## Ba2MnCrP4O14 (space group P1)
HSE06 results
theoretical bandgap: 4.23 eV

## YNbIr2Sb2(110) surface (space group No. 31), 8.0 Å thick film
rVV10 results
remark: doubtful: it includes the strain energy of another functional's geometry
E_surf: 1.80 J/m^2

## Ti2NbCo3(001) surface (space group No. 74), 17.6 Å thick film
LDA results
E_vac − EF: 4.07 eV

## Mg2Pd10AlGa3 (space group No. 38)
PET-OMat-S (machine-learned potential) results
Hill-averaged shear modulus GH: 47.15 GPa
Hill Young's modulus EH: 126.1 GPa
highest Γ-point phonon frequency of the simulation cell: 297.2 cm⁻¹
alloy formation enthalpy from the I4/mmm parent compounds MgPd5Al2 and MgPd5Ga2: -0.097 meV/atom
νH: 0.337
speed of sound (longitudinal, polycrystalline): 4.571 km s⁻¹